| Formula | Space group | System | Theory | Computed electronic band gap [eV] |
|---|---|---|---|---|
| Ba2CuGe2O7 | P-421m | - | HSE | 3.62 |
| AlBP2 | Pmn21, #31 | (100) surface, 5.2 Å thick film | HSE | 1.30 |